Compound & Space group & System & Method & Result \\
\hline
Mo₃ReS₆Te₂ & Cm & at p = 4 GPa & r²SCAN+D3(BJ) & longest distance from Re to its first shell of neighbours 2.378 Å; change in volume -6.874 % \\
orthorhombic Re$_3$Ru & Imm2, orthorhombic & - & r2SCAN meta-GGA & longest distance from Re to its first shell of neighbours 2.783 Å \\